Simulation summary

Q: What does DD-PBE0 on HSE06 geometries give for a Cd atom occupying a Si lattice site (CdSi) in alpha-quartz silicon dioxide (charge -1, spin 1/2, about C1 symmetry, nucleus: O with 2 Si at 1.60 to 1.62 Å, 2.55 Å from the atom with the most spin)?
A: The ¹⁷O hyperfine coupling (Axx + Ayy + Azz)/3 is -5.74 MHz, the axial component of the ¹⁷O hyperfine tensor, (A∥ − A_iso)/2 is -8.04 MHz, the eQV_zz/h at the ¹⁷O nucleus is -5.46 MHz and the net spin within the atom's Voronoi cell is 0.039 electrons.

Task: estimate the DD-PBE0 on HSE06 geometries result for C on Al's site next to Ga on Al's site in α-Al2O3 (space group R-3c) (charge 0, spin 1/2, about C1 symmetry, nucleus: O with 1 C at 1.39 Å and 3 Al at 1.96 to 2.17 Å, 1.39 Å from the atom with the most spin) (remark: this charge is never the stable one).
Answer: ¹⁷O hyperfine coupling (Axx + Ayy + Azz)/3 -14.8 MHz, axial component of the ¹⁷O hyperfine tensor, (A∥ − A_iso)/2 -13.7 MHz, eQV_zz/h at the ¹⁷O nucleus -9.13 MHz and net spin within the atom's Voronoi cell 0.065 electrons

Q: What does HSE06 give for Mg on Hf's site next to a vacancy of O in HfZrO4 (space group Pc) (polar orthorhombic phase, Hf and Zr in alternate (001) planes, charge +1, spin 1/2, on the O site with 2 Hf and 1 Zr at a mean 2.11 Å, about C1 symmetry, nucleus: O with 1 Mg at 2.06 Å, 2 Zr at 2.10 to 2.23 Å and 1 Hf at 2.21 Å, 2.84 Å from the atom with the most spin) (remark: this charge is never the stable one)?
A: The ¹⁷O hyperfine coupling (Axx + Ayy + Azz)/3 is -4.23 MHz, the axial component of the ¹⁷O hyperfine tensor, (A∥ − A_iso)/2 is -3.79 MHz, the eQV_zz/h at the ¹⁷O nucleus is 1.12 MHz, the η_EFG is 0.89, the net spin within the atom's Voronoi cell is 0.020 electrons and the integrated s spin density inside the atomic PAW sphere is 0.001 electrons.

Task: estimate the r2SCAN on HSE06 geometries result for a Ru atom occupying a Ti lattice site (RuTi) in rutile (titania) (charge +3, spin 1/2, about Cs symmetry, nucleus: O with 1 Ru at 1.74 Å and 2 Ti at 2.19 to 2.20 Å, 1.74 Å from the atom with the most spin) (remark: in a test radical the isotropic part was over 25% off the all-electron value).
Answer: ¹⁷O hyperfine coupling (Axx + Ayy + Azz)/3 -0.50 MHz and axial component of the ¹⁷O hyperfine tensor, (A∥ − A_iso)/2 0.49 MHz

Task: estimate the PBEsol on HSE06 geometries result for a defect pair of an Al atom occupying a Zr lattice site and a N atom occupying an O lattice site (AlZr–NO) in baddeleyite (zirconium dioxide) (charge -1, spin 1/2, on the O site with 3 Zr at a mean 2.09 Å, about C1 symmetry, nucleus: O with 1 Al at 1.86 Å and 2 Zr at 2.02 to 2.14 Å, 2.76 Å from the atom with the most spin) (remark: this charge is never the stable one).
Answer: ¹⁷O hyperfine coupling (Axx + Ayy + Azz)/3 -4.97 MHz, axial component of the ¹⁷O hyperfine tensor, (A∥ − A_iso)/2 -3.60 MHz, eQV_zz/h at the ¹⁷O nucleus -0.71 MHz and net spin within the atom's Voronoi cell 0.022 electrons

Q: What does PBEsol on HSE06 geometries give for a defect pair of an In atom occupying a Hf lattice site and a Nb atom occupying a Hf lattice site (InHf–NbHf) in monoclinic hafnia (charge -1, spin 1/2, about C1 symmetry, nucleus: O with 1 Nb at 1.94 Å, 1 Hf at 2.10 Å and 1 In at 2.13 Å, 1.94 Å from the atom with the most spin)?
A: The ¹⁷O hyperfine coupling (Axx + Ayy + Azz)/3 is 4.07 MHz, the axial component of the ¹⁷O hyperfine tensor, (A∥ − A_iso)/2 is -3.66 MHz and the net spin within the atom's Voronoi cell is 0.027 electrons.

Q: What does HSE06 give for Sn on In's site next to interstitial O in bixbyite In2O3 (space group Ia-3) (charge 0, spin 1/2, on the In site with 6 O at a mean 2.19 Å, about C1 symmetry, nucleus: O with 1 Sn at 2.08 Å, 2 In at 2.09 to 2.16 Å and 1 O at 2.14 Å, 2.14 Å from the atom with the most spin) (remark: this charge is never the stable one)?
A: The ¹⁷O hyperfine coupling (Axx + Ayy + Azz)/3 is -75.4 MHz, the axial component of the ¹⁷O hyperfine tensor, (A∥ − A_iso)/2 is -59.7 MHz, the eQV_zz/h at the ¹⁷O nucleus is -3.88 MHz, the η_EFG is 0.08, the net spin within the atom's Voronoi cell is 0.356 electrons and the integrated s spin density inside the atomic PAW sphere is 0.012 electrons.

Q: What does r2SCAN on HSE06 geometries give for a defect pair of a F atom occupying an O lattice site and an O monovacancy (FO–VO) in tetragonal germania (charge 0, spin 1/2, about C2v symmetry, nucleus: O with 3 Ge at 1.87 to 1.92 Å, 4.44 Å from the atom with the most spin, mean of 2 alike) (remark: in a test radical the isotropic part was over 25% off the all-electron value)?
A: The ¹⁷O hyperfine coupling (Axx + Ayy + Azz)/3 is -4.43 MHz and the axial component of the ¹⁷O hyperfine tensor, (A∥ − A_iso)/2 is -0.58 MHz.